Computed values

Within r²SCAN and r²SCAN+rVV10, Ag2SiTe2Se [Cmc21, #36] (remark: signs depend on the cell's orientation) is found to have a purely electronic Pockels coefficient r51 of 5.27 pm/V, a purely electronic Pockels coefficient r13 of 5.64 pm/V, a purely electronic Pockels coefficient r23 of 4.54 pm/V, a purely electronic Pockels coefficient r42 of 3.86 pm/V and a purely electronic Pockels coefficient r33 of -3.46 pm/V.